{"compound": "Ag3TeS3I", "space_group": "R3m", "method": "r2SCAN+rVV10", "average electron effective mass [mₑ]": 0.29}
{"compound": "Mo2YLiO8", "space_group": "P-1", "method": "r2SCAN", "B/G": 1.93, "longitudinal sound velocity v_L [km/s]": 4.44, "transverse sound velocity [km/s]": 2.46, "average speed of sound [km/s]": 2.74, "characteristic Debye temperature Θ [K]": 347, "minimum lattice thermal conductivity κ_min [W/m·K]": 0.94}